Simulation summary

With PBE, we obtain for a (100)-oriented surface of GeSiO4 in Pmn21 (8.3 Å film) an ionisation energy of 6.85 eV. Calculations on a (010)-oriented surface of NiAsP in Pca21 (5.6 Å film) with LDA (remark: doubtful) yield an average DOS within approximately ±0.2 eV of the Fermi level of 0.166 states/eV per atom. Calculations on a (100)-oriented surface of In3P2Sb in I-4m2 (8.6 Å film) with HSE06 yield an ionisation energy of 5.08 eV. Calculations on a (10-10)-oriented surface of MgNiO2 in R-3m (3.5 Å film) with PBEsol+U yield an ionisation energy of 5.20 eV. With PBE, we obtain for a (11-20)-oriented surface of CdZnNBr in R3m (3.5 Å film) a mean NN distance of 2.182 Å, a slab thickness between the outermost nuclei of 2.438 Å and a min. internuclear distance of 1.914 Å. When undoped AlAs (cubic, F-43m) is measured, the band gap is 2.16 eV (indirect). Calculations on neutral Al(As) in AlAs (32-atom cell) with HSEsol yield a theoretical largest eigenvalue gap in the neighborhood of the Fermi level of 0.709 eV, a theoretical HOMO-LUMO gap of 0.000 eV and a largest local spin magnetic moment μ_spin of 0.169 Bohr magnetons. With PET-OMat-S (machine-learned potential), we obtain for a (001)-oriented surface of NaCl-type YS (10.9 Å film) a surface energy of 0.48 J m-2. Calculations on the (001) surface of Hf3C2N in I4/mmm (13.7 Å film) with PBEsol yield a mean NN distance of 2.221 Å, a slab thickness between the outermost nuclei of 11.37 Å and a min. internuclear distance of 2.141 Å. As measured, Fe (Im-3m) has a saturation moment per atom of 2.22 μB (from saturation magnetisation). Calculations on alpha-Fe with r2SCAN yield a magnetic moment of 2.56 μ_B/atom. With PBEsol, we obtain for a (110)-oriented surface of thortveitite-type Y2Si2O7 (10.7 Å film) a theoretical minimum direct energy gap of 4.301 eV. Calculations on the (100) surface of NaInSeTe in C2/m (8.0 Å film) with PBEsol yield a mean NN distance of 2.759 Å, a slab thickness between the outermost nuclei of 7.182 Å and a min. internuclear distance of 2.580 Å. Calculations on the (110) surface of AuGaAl in P4mm (6.5 Å film) with MACE-MPA-0 (machine-learned potential) yield a surface energy of 0.60 J m-2. Calculations on a two-dimensional structure of Zn2PBr in R3m (4 layers) with HSEsol yield a theoretical minimum direct energy gap of 0.421 eV. With PBE, we obtain for neutral V(H) in dwornikite (H2NiSO5) (36-atom cell) a mean radial displacement of the defect's first coordination shell (positive outward) of 0.143 Å and a maximum host-atom displacement of 0.215 Å. Calculations on a sheet of Sn4S3Se5 in Pm (1 layer) with PET-OMAD-S+D3(BJ) (machine-learned potential) yield an energy of cleavage of 0.54 J m-2. With PBE+D3(BJ), we obtain for a two-dimensional structure of SnMoS4 in C2/m (1 layer) an electron work function of 5.85 eV. Calculations on Ge2BiSbTe5 in Cm with r2SCAN yield a cell parameter a of 13.68 Å, a unit-cell edge length b of 6.129 Å, a c of 9.642 Å, a ρ of 6.273 g/cc, a mean NN distance of 2.818 Å and a conventional unit-cell parameter β of 133.1 degrees. Calculations on neutral As(Sb) in In3AsSb2 in Cm (under +2.25% of biaxial strain in the (001) plane, 30-atom cell, from the pure elements) with PBEsol yield an E_form of -0.11 eV. With r2SCAN, we obtain for Ca(Sr) (next to 5 P and 1 Sn) in Sr4Sn2BiSbP4 in Fmm2 (1 in 8) an average DOS within approximately ±0.4 eV of the Fermi level of 0.259 states/eV per atom. Calculations on SiTe2 in I-42d with PBE yield a Γ-point frequency of the computational cell's topmost phonon branch of 366.7 cm⁻¹. With PBEsol, we obtain for a (100)-oriented surface of WMo5 in C2/m (11.5 Å film) a surface energy of 3.31 J m-2. With rev-vdW-DF2, we obtain for a two-dimensional structure of HfPtS2Te2 in Pm (2 layers) a theoretical band gap Eg of 0.00 eV. With PBE, we obtain for the (101) surface of ZnZr2 in I4/mmm (12.6 Å film) a surface energy of 1.66 J m-2. Calculations on a neutral Se-on-Mg antisite in MgZn3S2Se2 in Amm2 (32-atom cell, from the pure elements) with AM05 (remark: doubtful: it includes the strain energy of another functional's geometry) yield an E_form of 4.23 eV.